DFT results

crystal & symmetry & method & density [g/cm³] & energy above competing phases [meV/atom] & cohesive energy [eV/atom] \\
\hline
AgGaTeS & Pmm2 & r2SCAN+rVV10 & 5.51 & 85 & 3.32 \\
calcite-type InBO₃ & - & r2SCAN meta-GGA & 5.49 & -90 & 5.71 \\